r2SCAN predicts that Y3Zn2Ga9 (Immm, no. 71) has a second-order elastic constant C44 of 51.4 GPa, a second-order elastic constant C55 of 55.1 GPa and a second-order elastic constant C66 of 49.7 GPa.
r²SCAN+U gives BaCaCoO4 (P2_1/m, no. 11) a second-order elastic constant C11 of 121 GPa, a second-order elastic constant C12 of 26.7 GPa, a second-order elastic constant C13 of 56.3 GPa, a second-order elastic constant C22 of 78.9 GPa, a second-order elastic constant C23 of 36.0 GPa and a second-order elastic constant C33 of 162 GPa.
r2SCAN gives CsNa4Cu3F12 (Im-3, no. 204) a second-order elastic constant C11 of 79.0 GPa, a second-order elastic constant C12 of 28.6 GPa and a second-order elastic constant C44 of 15.8 GPa.
r2SCAN gives Sr2Ca3Mg4 (P-3m1, no. 164) a second-order elastic constant C11 of 46.8 GPa, a second-order elastic constant C12 of 15.5 GPa, a second-order elastic constant C13 of 6.7 GPa, a second-order elastic constant C33 of 47.2 GPa, a second-order elastic constant C44 of 7.4 GPa and a second-order elastic constant C14 of 7.8 GPa.